Simulation summary

Compound	Theory	Remark	E_ads (vs. isolated atom, negative = bound) [eV]
a single Mo adatom on Ti(0001) under 3% of biaxial compression	RPBE	the same calculation in r2SCAN+rVV10 missed its lab check on metal adatoms; probably depends on the cell's size; functionals disagree on its spin; the clean slab's structure differs between functionals	-4.302
isolated Na atom on pristine Pnma-NiSi(010) (b < a, c)	r²SCAN+rVV10	this method missed its lab check on metal adatoms; the thin slab distorts; the surface is metastable, as it has a lower form	-2.375
a single Ag adatom on Re(0001)	RPBE	the same calculation in r2SCAN+rVV10 missed its lab check on metal adatoms	-2.191
a single Ti adatom on Pt(111) under 3% of biaxial compression	GGA-PBEsol	the same calculation in r2SCAN+rVV10 missed its lab check on metal adatoms	-7.201
isolated Au adatom on the bare GaAs(110) surface	HSE06+D3(BJ)//r²SCAN+rVV10	the same calculation in r2SCAN+rVV10 missed its lab check on metal adatoms	-2.262
isolated Mn adatom on the bare InP(110) surface	HSE06+D3(BJ)//r²SCAN+rVV10	the same calculation in r2SCAN+rVV10 missed its lab check on metal adatoms; the adatom is metastable, as it's lower once it enters or rearranges the surface	-2.215
a single B adatom on Cu(110)	r²SCAN+rVV10	not checked against measurements; the adatom is metastable, as it's lower once it enters or rearranges the surface	-5.308
isolated W(ads) on biaxially strained Ag(111) (ε = −3%, compressive)	RPBE	the same calculation in r2SCAN+rVV10 missed its lab check on metal adatoms	-1.752
isolated W(ads) on biaxially strained Au(111) (ε = −1.5%, compressive)	RPBE	the same calculation in r2SCAN+rVV10 missed its lab check on metal adatoms; the adatom is metastable, as it's lower once it enters or rearranges the surface	-2.515
Cu adatom on Fe(100)	RPBE	the same calculation in r2SCAN+rVV10 missed its lab check on metal adatoms	-2.734
isolated Au_ad on Ir(111) (biaxial tension, ε = 1.5%)	RPBE	the same calculation in r2SCAN+rVV10 missed its lab check on metal adatoms	-2.481
individual silicon adatom on the surface of monolayer 1T-ZrS2	r²SCAN+rVV10	not checked against measurements; may depend on the cell and k-mesh	-2.843